Q: What does hybrid DFT (HSE06) give for SrCo3Al2 (space group P6/mmm)?
A: The DOS near EF (about ±0.4 eV) is 0.306 states/eV per atom, the spin polarisation of the electronic states near the Fermi level is 50.87 % and the largest local magnetic moment (spin contribution) is 1.866 μ_B.

Q: What does r2SCAN+rVV10 give for Mn4Mg4Si3Ge (space group I4mm) (+0.5% [110] uniaxial strain) (remark: not the ground state)?
A: The DOS near EF (about ±0.4 eV) is 0.508 states/eV per atom, the spin polarisation of the electronic states near the Fermi level is -16.85 %, the largest local magnetic moment (spin contribution) is 2.631 μ_B, the strain energy is 0.210 meV atom⁻¹ and the σ (uniaxial, tension positive) is 0.647 GPa.